{"formula": "CdBe₄Te₅", "sg": "#119", "xc": "HISS", "mean electron mass [m_e]": 0.37}
{"formula": "ZnSiSb2", "sg": "I-42d", "xc": "PBEsol", "mean electron mass [m_e]": 0.15}
{"formula": "In₂Sr₂Si₂PN₅", "sg": "#1", "xc": "r²SCAN+SOC", "mean electron mass [m_e]": 0.32}
{"formula": "SrBaO₄", "sg": "#59", "case": "m/n superlattice, m = 2, n = 2", "xc": "PBEsol", "mean electron mass [m_e]": 0.71}
{"formula": "NaAsCO", "sg": "R-3", "xc": "HLE17", "remark": "doubtful", "mean electron mass [m_e]": 3.34}
{"formula": "Ag₂Ca₂SeTeF₂", "sg": "#99", "xc": "PBEsol", "mean electron mass [m_e]": 0.23}
{"formula": "ZrAg₂TeO₆", "sg": "#146", "xc": "r2SCAN", "mean electron mass [m_e]": 0.39}
{"formula": "InMgRbBr₆", "sg": "#149", "xc": "PBEsol", "mean electron mass [m_e]": 0.56}
{"formula": "Ag2BiGaSe4", "sg": "I-4", "xc": "r2SCAN", "mean electron mass [m_e]": 0.47}
{"formula": "Ga₃In₂P₃As₂", "sg": "#160", "xc": "r2SCAN", "mean electron mass [m_e]": 0.07}
{"formula": "GaIn₃YN₅", "sg": "#160", "xc": "r2SCAN", "mean electron mass [m_e]": 0.11}
{"formula": "ScNbO4", "sg": "Pnc2", "xc": "r2SCAN", "remark": "doubtful", "mean electron mass [m_e]": 2.66}